Crystal & Space group & System & Theory & Remark & Result \\
\hline
ordered Hf0.5Zr0.5O2 & P-1, #2 & interstitial iron atom (Fe_i), an ordered alloy & r2SCAN & this charge state isn't settled & r_min(Fe–O), charge state q = +2 1.88 angstrom; r_min(Fe–O), charge state q = +1 1.95 angstrom \\
N(ads) as an atomic adsorbate on Si-terminated NiSi2(111) & - & - & rev-vdW-DF2 & this method missed its lab check & reaction energy of formation from gaseous NH3 and gaseous H2 1.39 eV \\
rock-salt TiN & - & cadmium-for-titanium substitution (Cd_Ti) & PBEsol & not checked against measurements & defect relaxation volume 6.8 Å3; biaxial strain coefficient of the formation energy, (001) plane, tensile strain positive -205 meV/%; ∂E_form/∂ε for [100] uniaxial loading with free lateral relaxation, tensile strain positive -85 meV/% \\
zinc-blende GaAs & F-43m, #216 & complex formed by an interstitial hydrogen atom and a boron-for-gallium substitution (H_i–B_Ga), in its lowest form at each charge & HSE06 & - & defect relaxation volume for q = 0 -7.0 Å3; biaxial strain coefficient of the formation energy, (001) plane, tensile strain positive, charge state q = 0 36 meV/%; minimum ∂E_form/∂ε over orientations, uniaxial tension along [110] with lateral relaxation, charge state 0 -23 meV/%; strain derivative of the defect formation energy for uniaxial stress along [110] (tensile strain positive), charge state 0, maximum over defect orientations 58 meV/% \\
single Ga adatom on uncoated GaN(10-10) & - & - & r²SCAN+rVV10 & - & nearest N neighbor distance in the transition-state geometry of the most favorable hop 2.35 angstrom; elevation above the unadsorbed surface's outermost atom at the activated state of the easiest hop 1.81 angstrom; Bader charge at the saddle point of the lowest-barrier hop 0.44 e; adatom spin moment magnitude (Hirshfeld) at the lowest-barrier hopping saddle point 0.25 μB \\
a-Si3N4 with an areal density of 4.3 per nm² for NH2 and 4.3 per nm² for NH & - & reaction N-H* + APTES → N-Si(OEt)2(C3H8N)* + EtOH (APTES = (3-aminopropyl)triethoxysilane), 1.16 nm² cell & r²SCAN+rVV10 & this method missed its lab check on barriers; a higher saddle may lie on the way; crowded by its periodic images; its edge-sharing tetrahedra may be unusually reactive; one patch of a glass that a learned potential made; the slab has a lower form & activation energy from the adsorbed state 1.50 eV \\
N on O's site in amorphous InGaZnO4 of low density (5.53 g/cm³) & - & at an O site originally bonded to Ga at 1.83 Å, Zn at 1.98 Å, In at 2.16 Å, Zn at 2.49 Å & HSE06 (relaxed in HSE06) & a learned potential made the glass; not checked against measurements, and a related check on crystals missed; one site in one model & transition level ε(+1/0) measured down from the CBM 1.50 eV; transition level ε(0/-1) measured down from the CBM 0.77 eV; transition level ε(+1/-1) measured from the VBM 1.51 eV; transition level ε(+1/0) measured from the VBM 1.15 eV; transition level ε(0/-1) measured from the VBM 1.87 eV \\
wurtzite-type AlN with scandium on 50% of the cation sites, segregated to every second (0001) plane & - & stress-free, Al24Sc24N48 cell & PBEsol & - & a lattice parameter 3.328 angstrom; c 5.097 angstrom \\
amorphous oxide with a metal composition of In:Ga:Zn = 4:1:1 & - & O atom (bonded to 1 In, 1 Ga and 2 Zn at 1.81 to 2.17 Å), defect-free, quenched sample 2 & r2SCAN & such values missed their lab check; a learned potential made the glass & nuclear quadrupole coupling constant C_Q of ¹⁷O 3.13 MHz; electric-field-gradient (EFG) asymmetry η 0.77 \\
m-HfO2(-111) surface with mixed hydroxylation, 2.3 bridging and 2.3 terminal OH per nm² & - & reaction OH* + MeSO3H → O3SMe* + H2O (surface group's replacement), 1.31 nm² cell & ωB97M-V//r²SCAN+rVV10 & not checked against measurements & reaction energy ΔE, separated reactants → separated products -1.42 eV; overall reaction energy at the best site found, separated reactants to separated products -1.86 eV; E(adsorbed products) − E(separated reactants), before desorption -2.70 eV; product desorption energy 1.28 eV \\
isolated neutral Li–Br diatomic system & - & lowest electronic state found, relative to the separate atoms & scalar-relativistic Hartree-Fock & not checked against measurements & interaction energy ΔE_int at 0.8 Å 60.34 eV; interaction energy ΔE_int at 0.9 Å 41.12 eV; interaction energy ΔE_int at 1 Å 28.58 eV; interaction energy ΔE_int at 1.1 Å 19.48 eV; interaction energy ΔE_int at 1.2 Å 12.67 eV; interaction energy ΔE_int at 1.3 Å 7.646 eV \\
RuCl4* + AlH2* → AlH2Cl* + RuCl3* on Ru(0001) & - & - & harmonic transition-state theory on rev-vdW-DF2 & this method missed its lab check on barriers; further bonds break past the saddle & log10 of the forward rate coefficient in s⁻¹ per surface site at 200 °C, for unit coverages of the reactants 9.0; log10 of the forward rate coefficient in s⁻¹ per surface site at 300 °C, for unit coverages of the reactants 9.7; log10 of the forward rate coefficient in s⁻¹ per surface site at 400 °C, for unit coverages of the reactants 10.2; lg(k_rev/s⁻¹) at 300 °C, site-normalised, unit coverages 5.1 \\